1. rhombohedral La2AsCl2 in R-3m: r2SCAN, with independent particles film's extinction coefficient k at 193 nm 1.24, film's refractive index n at 193 nm 2.04
2. orthorhombic Ir2LaB2 in Fddd: r2SCAN, with independent particles film's extinction coefficient k at 193 nm 1.87, film's refractive index n at 193 nm 2.19, thickness for an optical density of 3 at 193 nm 56 nm
3. rhombohedral Nb2SnMgBa4O12 in R-3m: r2SCAN with the gap of HSE06, with independent particles film's extinction coefficient k at 193 nm 1.17, film's refractive index n at 193 nm 2.44
4. monoclinic ReAgBa2N4 in P21/m: r2SCAN with the gap of HSE06, with independent particles film's extinction coefficient k at 193 nm 1.38, film's refractive index n at 193 nm 2.24
5. double perovskite strontium aluminum niobate: r2SCAN with the gap of HSE06, with independent particles film's extinction coefficient k at 193 nm 1.48, film's refractive index n at 193 nm 1.88
6. zircon-type lutetium orthovanadate in I41/amd: r2SCAN+U with the gap of HSE06, with independent particles film's extinction coefficient k at 193 nm 0.68, film's refractive index n at 193 nm 2.34
7. tetragonal Al3OsMn in I4mm: r2SCAN, with independent particles film's extinction coefficient k at 193 nm 2.33, film's refractive index n at 193 nm 2.19, thickness for an optical density of 3 at 193 nm 45 nm
8. monoclinic In4Hg2O2S5Cl2 in Pm: r2SCAN+rVV10 with the gap of HSE06, with independent particles film's extinction coefficient k at 193 nm 1.14, film's refractive index n at 193 nm 2.26
9. orthorhombic Ni2WTaB2 in Pmn21: r2SCAN, with independent particles film's extinction coefficient k at 193 nm 2.29, film's refractive index n at 193 nm 2.06, thickness for an optical density of 3 at 193 nm 46 nm
10. monoclinic BiKO2 in C2/c: r2SCAN+rVV10 with the gap of HSE06, with independent particles film's extinction coefficient k at 193 nm 1.27, film's refractive index n at 193 nm 2.10
11. rhombohedral Zn8MgCa5O2N8 in R-3m: r2SCAN with the gap of HSE06, with independent particles film's extinction coefficient k at 193 nm 1.25, film's refractive index n at 193 nm 2.27
12. wolframite-type MgWO4 in P2/c: r2SCAN+U with the gap of HSE06, with independent particles film's extinction coefficient k at 193 nm 1.35, film's refractive index n at 193 nm 2.47
13. trigonal Zn2CaN2 in P-3m1: r2SCAN with the gap of HSE06, with independent particles film's extinction coefficient k at 193 nm 1.52, film's refractive index n at 193 nm 2.20
14. orthorhombic Nb3CN in Fddd: r2SCAN, with independent particles film's extinction coefficient k at 193 nm 2.03, film's refractive index n at 193 nm 1.99
15. cubic thallium hexachlorostannate (Tl2SnCl6) in Fm-3m: r2SCAN with the gap of HSE06, with independent particles film's extinction coefficient k at 193 nm 0.60, film's refractive index n at 193 nm 2.94
16. triclinic Al3Ga2SeI8Br in P1: r2SCAN with the gap of HSE06, with independent particles film's extinction coefficient k at 193 nm 1.15, film's refractive index n at 193 nm 2.15